Computed values

| compound | space group | functional | remark | lowest q = 0 optical phonon frequency ν_opt (minus sign if imaginary) [cm^-1] |
|---|---|---|---|---|
| MnPtCoGe | F-43m | MACE-MPA-0 (machine-learned potential) | - | 115.4 |
| Zr2I5Cl | Amm2 | rVV10 | - | 41.36 |
| ScPt2Sn | Cmcm | MACE-MPA-0 (machine-learned potential) | - | 62.22 |
| Ti5Ir3 | Im-3m | PET-OMat-S (machine-learned potential) | - | 106.3 |
| CaPdGe | P21/c | r2SCAN | - | 60.26 |
| TaPd2Au | I4/mmm | PBEsol | - | 114.7 |
| PdPtSi2 | Pmc21 | PBEsol | - | 55.11 |
| TiNbNiSi3 | Amm2 | MACE-MPA-0 (machine-learned potential) | - | 109.4 |
| SrLa2Te2F4 | I4/mmm | PBEsol | - | 63.64 |
| V5Ru | P4/mmm | PBEsol | - | 107.9 |
| C10H8I2N2Pt | C2/c | PET-MAD-S 1.6+D3(BJ) (machine-learned potential) | - | 15.44 |
| CdBe3S3Te | R3m | N12 | - | 92.94 |
| ZrRuCoIn | F-43m | PBEsol | - | 190.9 |
| Ta2MnOs | P4/mmm | PET-OMat-S (machine-learned potential) | - | 105.8 |
| NiCu2Sn4 | R-3m | PET-OMat-S (machine-learned potential) | - | 58.03 |
| Cs2NaFeBr6 | Fm-3m | PET-OMat-S (machine-learned potential) | not the ground state | 21.02 |